Simulation summary

formula; symmetry; functional; energy relative to zinc blende [meV atom⁻¹]
trigonal SiGe; P-3m1; RPA@r2SCAN; 19.12
rocksalt beryllium telluride; -; PET-OMAD-S (machine-learned potential); 428.3
rocksalt aluminum phosphide; Fm-3m; GFN1-xTB (tight binding); 184.2